First-principles data

Q: What does r2SCAN give for Co substituting for Si at the coincidence interface of B20 CoSi(001) with TiN(001) (one antisite atom per 0.77 nm², 4:9 coincidence of surface cells, 0° rotation, TiN strained by -2.4% and -2.4%) (remark: not checked against measurements; an idealized interface, with no sites tried inside the TiN; the host has moments that may be an artifact; the interface was relaxed in a higher electronic state)?
A: The segregation energy from a substitutional site in bulk CoSi (negative if bound) (most stable site) is -1.03 eV.